Simulation summary

compound; symmetry; system; method; remark; electron affinity [eV]
CuNb2O6; P-1; (100) surface, 7.3 Å film; PBEsol; not the ground state; 5.70
diindium trisulfide (In₂S₃); #167; (112̄0) facet, 9.9 Å thick; PBEsol+D3(BJ); -; 5.53
Ba-Ca-Sn compound BaCaSn; #62; (001) facet, 19.1 Å thick; PBEsol+D3(BJ); -; 1.03
NaAuC₂ (sodium gold carbide); #123; (110) facet, 7.9 Å thick; PBEsol; -; 4.02
CrBr2; P42/mnm; (001) surface, 9.4 Å film; TM; -; 4.83
InNbO₃ (indium niobium oxide); #148; nanosheet, N = 2 layers; rVV10; -; 3.38
HgZnO₂ (mercury zinc oxide); #166; (112̄0) facet, 4.8 Å thick; HSE06; -; 3.58
CdZnO₂ (cadmium zinc oxide); #36; (010) facet, 12.6 Å thick; r²SCAN+D3(BJ); -; 5.21
KCrOsO₆ (potassium chromium osmium oxide); #149; (112̄0) facet, 10.2 Å thick; HSE06; "not the ground state; doubtful: this k-mesh is coarse for a metal"; 5.85
SrV₃O₈ (strontium vanadium oxide); #12; (110) facet, 4.7 Å thick; HSE06; -; 4.84
(110)-oriented B₂NP surface; #26; 12.5 Å thick; HSE06; -; 3.82
BaPdO₃ (barium palladium oxide); #12; (100) facet, 4.9 Å thick; r²SCAN; -; 2.21
Ag2HgGeSe4; I-42m; (100) surface, 8.8 Å film; PBEsol; -; 5.06
(010)-oriented Ga₃NP₂ surface; #44; 16.4 Å thick; LDA; -; 5.13
LaCoC₂ (lanthanum cobalt carbide); #9; (010) facet, 5.4 Å thick; r²SCAN; -; 2.63
(101)-oriented BaBiS₂F surface; #129; 11.8 Å thick; LDA; -; 3.92
YInSe₃ (yttrium indium selenide); #11; (100) facet, 7.0 Å thick; r²SCAN; -; 3.65
CdAlCl₄ (cadmium aluminum chloride); #2; nanosheet, number of layers: 1; rev-vdW-DF2; -; 3.72
FrSnAs (francium tin arsenide); #186; (101̄0) facet, 3.7 Å thick; PBEsol; -; 3.16
NaAlSe2; I4/mcm; (100) surface, 7.5 Å film; r²SCAN; -; 3.24
BaMgBiF (barium magnesium bismuth fluoride); #129; (100) facet, 11.6 Å thick; PBEsol+D3; -; 2.13
LiMgInO₃ (lithium magnesium indium oxide); #44; (010) facet, 8.6 Å thick; MGGAC; -; 2.58
trisodium bismuthide (Na₃Bi); #165; (101̄0) facet, 13.5 Å thick; r²SCAN; -; 3.33
CaI2; -; Br substituting for I in a sheet, 1 in 24; HSE06; -; 2.36
Zr₂Se₃Te; #12; nanosheet, N = 2 layers; HSE06+D3; -; 4.98
Sn₃S₄Se₂; -; neutral tin vacancy in a sheet, 36-atom supercell; optB86b-vdW; doubtful; 5.22
SbSe₂; #12; nanosheet, N = 2 layers; rMGGAC; -; 3.81
16H polytype of cadmium diiodide; #186; nanosheet, N = 2 layers; r²SCAN+rVV10; -; 3.82
MnPt₂Se₆ (manganese platinum selenide); -; neutral platinum vacancy in a sheet, 27-atom supercell; HSE06; doubtful; 4.95
(100)-oriented BaCdAsF surface; #129; 8.8 Å thick; WC; -; 2.23
Cu2ZnSnSeTe3; Cm; (010) surface, 12.7 Å film; PBEsol; -; 4.38
ZrSSe; #10; nanosheet, N = 4 layers; optB86b-vdW; -; 5.52